DFT results

formula; case; method; remark; result
added Ir atom in a-NbN; seeded in the largest open-volume sites and relaxed, site-averaged; PBEsol on r2SCAN geometries; "the same calculation in r2SCAN missed its lab check; a learned potential made the glass; other atoms move most in some hops; an estimate, as the glass settled further at some sites; the glass settled further at some sites; single hops understate the barrier to diffusion"; solution energy at the easiest hop's saddle (against bulk Ir) 2.49 eV
added Y atom in a-Zr₄₁Si₁₁N₄₈; seeded in the largest open-volume sites and relaxed, site-averaged; r2SCAN meta-GGA; "this method missed its lab check; a learned potential made the glass; other atoms move most in some hops; an estimate, as the glass settled further at some sites; single hops understate the barrier to diffusion"; solution energy at the easiest hop's saddle (against bulk Y) 0.81 eV
added Cu atom in a-Ta₃₉Al₁₄N₄₇; seeded in the largest open-volume sites and relaxed, site-averaged; r2SCAN meta-GGA; "this method missed its lab check; a learned potential made the glass; an estimate, as the glass settled further at some sites; single hops understate the barrier to diffusion"; solution energy at the easiest hop's saddle (against bulk Cu) 2.63 eV
added Mg atom in a-TiB₂; seeded in the largest open-volume sites and relaxed, site-averaged; r2SCAN meta-GGA; "this method missed its lab check; a learned potential made the glass; the glass settled further at some sites; other atoms move most in some hops; an estimate, as the glass settled further at some sites; single hops understate the barrier to diffusion"; solution energy at the easiest hop's saddle (against bulk Mg) 4.32 eV